DFT results

Crystal & Space group & System & Theory & Remark & Result \\
\hline
Si & Fd3̄m & Rh_Si at the 30° Shockley partial, Burgers vector 1/6⟨112⟩, line along ⟨110⟩, glide plane (111), core structure: glide set, with its core atoms paired along the line, one defect per 15.4 Å of line & r2SCAN & not checked against measurements & 0/-1 charge-state transition energy at the dislocation core, referenced to the bulk valence band edge 0.25 eV; charge transition level ε(+1/0) in the bulk, relative to the VBM 0.43 eV; charge transition level ε(0/-1) in the bulk, relative to the VBM 0.72 eV \\
GaAs & F4̄3m & sulfur on the arsenic sublattice at the As-core 90° Shockley partial dislocation, Burgers vector 1/6⟨112⟩, line along ⟨110⟩, glide plane (111), core structure: glide set, with the double-period reconstruction, one defect per 16.0 Å of line & HSE06 on r2SCAN geometries & not checked against measurements; includes the potential of a charged line, which depends on the cell & +1/-1 charge-state transition energy at the dislocation core, referenced to the bulk valence band edge 0.38 eV; -1/-3 charge-state transition energy at the dislocation core, referenced to the bulk valence band edge 0.90 eV \\
SiC & P63mc & Ti on Si's site at the C core of the basal 90° Shockley partial, 4H polytype, Burgers vector 1/3⟨1-100⟩, line along ⟨11-20⟩, glide plane (0001), core structure: glide set, with the single-period reconstruction, one defect per 12.3 Å of line & r2SCAN & not checked against measurements & 0/-1 charge-state transition energy at the dislocation core, referenced to the bulk valence band edge 1.75 eV \\